ωB97M-V/C-PCM//B3LYP-D4 gives the aqueous cleavage of the Si-Si bond of SiH(SiH3)2-SiH3 (a cluster model of silicon) by OH⁻ (2 further explicit waters, etchant at 1 mol/L, associative path) (remark: this method missed its lab check; the change with temperature is unreliable) a log10(k_Eyring/s⁻¹) per bond at 80 °C with 1 mol/L etchant of 6.1. DD-PBE0 on HSE06 geometries gives B on the Si site complexed with interstitial Li in alpha-quartz silica (charge +1, spin 1/2, about C1 symmetry, nucleus: Si with 4 O at 1.60 to 1.63 Å, 3.45 Å from the atom with the most spin) (remark: the isotropic part lacks core polarization) a ²⁹Si isotropic hyperfine coupling constant of 1.95 MHz and an axial component b of the ²⁹Si hyperfine tensor (A∥ = a + 2b) of -0.42 MHz. r²SCAN gives an O vacancy defect near the polar-face SiO2/4H-SiC interface, model no. 4 (5.1 Å into the amorphous SiO2 from interface 1, the Si face, (0001), of 4H-SiC against SiO2, total charge 0, reaction: Si-Si + a free H atom → Si• + H-Si, or a bridge of H) (remark: one path at one site in one model; may include a change elsewhere in the stack; not checked against measurements) a reverse reaction barrier of 2.39 eV. r²SCAN+rVV10 gives initially clean Cu2O(111) with 7.3 adsorbed HCl molecules per nm² (periodic surface cell, 1.24 nm² in area) (remark: a rebuilt layer, which a real surface needn't reach) a mean Bader charge before the modification, lifted surface Cu bonded to 3 Cl of the added atoms of 0.63 e, a mean Bader charge after the modification, lifted surface Cu bonded to 3 Cl of the added atoms of 0.55 e, a ⟨d_Cu–Cu⟩ of intact back bonds prior to surface modification (lifted surface Cu bearing 3 added Cl) of 2.703 angstrom and a mean Cu–Cu back-bond length after modification (intact bonds, lifted surface Cu bound to 3 added Cl) of 2.802 angstrom. harmonic transition-state theory on RPBE//rev-vdW-DF2 predicts that Si3H8* → SiH3SiHSiH3* + H* on the Si-terminated NbSi2(10-12) surface with 7.8 CH3O/nm² preadsorbed (slab area 1.53 × 10⁻¹⁴ cm² per cell) (remark: the surface itself rearranges; the barrier may be too low, as DFT didn't follow the whole path) has a log10 of the reactive uptake coefficient at 300 °C, excluding site blocking by the layer of -28.3. ωB97M-V/C-PCM//B3LYP-D4 gives the breaking of the Sn-O bond in a cluster model of SnO2, Sn(OH)3-OSn(OH)3, on reaction with OH⁻ in the aqueous phase (reactants plus 6 explicit H2O, etchant conc. 1 M, hydrolysis route) (remark: this method missed its lab check; the change with temperature is unreliable; the metal has fewer neighbors than in many solids, so may react far more easily than its film; the metal may hold too few waters; ωB97M-V's barriers on metals are below measured ones; forms with a further bridge, which can be much lower, were left out) a log10(k_Eyring/s⁻¹) per bond at 80 °C with 1 mol/L etchant of 7.4. r²SCAN+rVV10 predicts that the reaction P2(g) → P2* (adsorption of a growth species) on clean AlAs(001) with a c(4×4)β surface reconstruction (simulation box cross-sectional area: 1.28 nm2) (remark: a bond of the slab itself opens) has a change in the cell's outward dipole (with the molecule adsorbed, from the slab before adsorption) of -0.05 e Å. HSE predicts that a Ga vacancy near the interface of SiO2 on the polar faces of Al0.25Ga0.75N (5.8 Å into the Al0.25Ga0.75N from interface 1, the metal face, (0001), of Al0.25Ga0.75N against SiO2, at a site bonded to 4 N) (remark: one site in one model; this method missed its lab check) has an isotropic 14N hyperfine splitting constant of the atom bearing the most spin density, in the 0 charge state of 11.9 MHz. r²SCAN+rVV10 with HSE06 band edges predicts that Ce on In's site in zinc-blende InP in F-43m (remark: less sure for a partly filled d or f shell; not checked against measurements) has a (+1/0) level relative to the valence band maximum of 0.26 eV and a (+1/0) level's depth below the conduction band minimum of 1.16 eV. BEEF-vdW on rev-vdW-DF2 geometries gives an ordered monolayer of the amine C6H7N (R-NH2 → RNH2*, R = phenyl) on bare Au(111) (4.58 molecules per nm², 2 per cell) (remark: not checked against measurements; without the herringbone reconstruction; no molecule is bonded to the surface) a reaction energy per molecule relative to the uncoated surface and gas-phase molecules (negative = favorable) of -0.55 eV. rev-vdW-DF2 predicts that adsorbed CH on Ir(111) with preadsorbed N at 5.8 atoms/nm² (slab area 1.03 × 10⁻¹⁴ cm² per cell) has a d(C_ads–Ir_surf), shortest of 1.98 angstrom and a carbon–hydrogen bond length in the adsorbate of 1.10 angstrom. r²SCAN predicts that La on Ca's site next to interstitial H in CaF2 in Fm-3m (charge 0) has an average net Bader charge of 4 fluorine atoms at a distance of 2.1 Å from the defect centre of -0.83 e, an average net Bader charge of 2 calcium atoms at a distance of 3.0 Å from the defect centre of 1.69 e, an average net Bader charge of 4 fluorine atoms at a distance of 3.3 Å from the defect centre of -0.84 e, an average net Bader charge of 3 fluorine atoms at a distance of 3.4 Å from the defect centre of -0.84 e and a Q_F (Bader, single atom at r = 3.5 Å from the defect centre) of -0.85 e. PBEsol ΔSCF on r²SCAN+rVV10 geometries predicts that a C atom (in C5H2F6O2; bonded to O and 2 C, and to Si of the surface) of reacted hexafluoroacetylacetone (enol) (inserted into a surface Si-Si bond) on silicon (100) surface (2×1) whose dimers each carry one hydrogen atom and one NH2 group, with all the groups on the same side of the row (coverage 0.85 × 10¹⁴ cm⁻²) (remark: its lab check passed, but had no case like this; other products may be lower) has a C 1s core-level binding energy (CLBE, from the surface's pre-adsorption vacuum level, aligned to one measured peak) of 291.03 eV. HSE predicts that Ga_As near the Al2O3/cation-terminated In0.5Ga0.5As(001) interface (within the In0.5Ga0.5As layer, 4.7 Å from its lower (001) face (cation-terminated) adjoining Al2O3 at interface 2, first shell 2 Ga + 2 In) (remark: one site in one model; not converged with the cell's size; this method missed its lab check) has an effective Hubbard correlation energy U of the defect at charge +1 of 0.22 eV, an effective Hubbard correlation energy U of the defect at charge 0 of 0.41 eV and an effective Hubbard correlation energy U of the defect at charge -1 of 0.33 eV. transition-state theory on RPBE with PBEsol's prefactor gives one Hf adatom at the A step of Ru(0001), the step with a square microfacet (remark: the same calculation in r2SCAN+rVV10 missed its lab check on barriers) a ledge-diffusion hop rate per path along the step bottom at 25 °C of 190 s⁻¹, a ledge-diffusion hop rate per path along the step bottom at 100 °C of 20000 s⁻¹, a ledge-diffusion hop rate per path along the step bottom at 250 °C of 4.1e+06 s⁻¹ and a ledge-diffusion hop rate per path along the step bottom at 400 °C of 7.7e+07 s⁻¹. r²SCAN+rVV10//rev-vdW-DF2 gives the Ru(C2H4)Cl(CO)3* fragmentation step giving RuCl(CO)3* + C2H4* on a RuAl(110) slab with an Al/Ru mixed termination (remark: the same calculation in rev-vdW-DF2 missed its lab check; a ligand is bound by another atom than usual; no saddle was found on the path; the slab's lower magnetic state isn't used) an energy barrier of the proposed pathway from the adsorbed reactant of 1.26 eV. transition-state theory on rev-vdW-DF2//r²SCAN+rVV10 predicts that the reaction As(CH3)3(g) → As(CH3)2* + CH3* (dissociative adsorption; As(CH3)2 goes to the As atom and CH3 to the In atom) at two bonded surface atoms (bare In and bare As) on clean (110) surface of InAs (slab model with a 1.57 nm² lateral cell) (remark: r2SCAN+rVV10 missed its lab check on barriers; a lower path may exist) has a log10 of the gas-surface reaction rate in s⁻¹ per free site at a reactant gas pressure of 1 Torr and 400 °C of -8.6, a log10 of the gas-surface reaction rate in s⁻¹ per free site at a reactant gas pressure of 1 Torr and 550 °C of -6.6, a log10 of the gas-surface reaction rate in s⁻¹ per free site at a reactant gas pressure of 1 Torr and 700 °C of -5.2, a log₁₀ of the first-order rate constant for reaction from the adsorbed state, in s⁻¹, at 400 °C of -2.7, a log₁₀ of the first-order rate constant for reaction from the adsorbed state, in s⁻¹, at 550 °C of 0.3 and a log₁₀ of the first-order rate constant for reaction from the adsorbed state, in s⁻¹, at 700 °C of 2.3. harmonic transition-state theory on RPBE//rev-vdW-DF2 gives the reaction Hf(CH3)(NH2)Cp2* + H* → Hf(NH2)Cp2* + CH4* on Hf/N-terminated HfN(100) a log10 of the site-normalized forward rate constant in s⁻¹ at unit coverages, 200 °C of -0.9, a log10 of the site-normalized forward rate constant in s⁻¹ at unit coverages, 300 °C of 1.6, a log10 of the site-normalized forward rate constant in s⁻¹ at unit coverages, 400 °C of 3.4 and a log10 of the backward rate constant in site⁻¹ s⁻¹ at 300 °C and unit coverages of -0.6. r²SCAN-D4//ωB97X-D3(BJ) gives the gas-phase dissociation TiCl3(dmae) → TiCl3 + dmae (dmae: 2-dimethylaminoethoxo) (remark: not checked against measurements) a BDE at 0 K of 4.33 eV. DD-RSH-CAM gives Pd on the Ga site in Ga3AlP4 in P-43m (ordered alloy) (remark: less sure for a partly filled d or f shell; a charge may not be stable) a (-2/-3) level relative to the valence band maximum of 2.32 eV and a (-2/-3) level's depth below the conduction band minimum of 0.06 eV. harmonic transition-state theory on r²SCAN+rVV10//rev-vdW-DF2 predicts that Cl atom transfer from adsorbed AlClI2 to the Al-terminated NiAl(100) surface, leaving AlI2* (remark: the same calculation in rev-vdW-DF2 missed its lab check on barriers; an adsorbate has partly split) has a log10 of the backward rate constant in site⁻¹ s⁻¹ at 300 °C and unit coverages of 7.9. RPBE at r²SCAN's lattice predicts that Mg on the Si site complexed with interstitial O in 4H-silicon carbide (polytype 4H, total charge Q = +1, local symmetry Cs) has an O–C bond length at the defect of 1.330 angstrom. B3LYP-D4/C-PCM gives the first transition state in the aqueous cleavage of the Si-N bond of Si(NHSiH3)(NH2)2-NH2 (a cluster model of silicon nitride) by water (helped by NH3) (3 further explicit waters, etchant at 1 mol/L, associative path; at this point: Si-O forms and H transfer) a Si-N bond distance (bond to the leaving group) of 1.764 angstrom, an absolute value of the imaginary frequency of 745 1/cm, a d(Si–O) of the forming bond of 2.018 angstrom and an angle between the incoming and leaving groups at the reaction center of 85 °. PBEsol on HSE06 geometries predicts that Ag on the Zn site complexed with Na on the Zn site in zinc oxide (charge -1, spin 1/2, about Cs symmetry, nucleus: O with 3 Zn at 1.93 to 1.97 Å and 1 Ag at 2.12 Å, 2.12 Å from the atom with the most spin) (remark: sensitive to the k-mesh) has an isotropic hyperfine interaction with the oxygen-17 nucleus of -6.82 MHz, an anisotropic ¹⁷O hyperfine coupling constant b (A∥ = a + 2b) of -14.8 MHz, a nuclear quadrupole coupling constant of ¹⁷O of -1.12 MHz and an atomic spin population (Voronoi partitioning) of 0.091 electrons.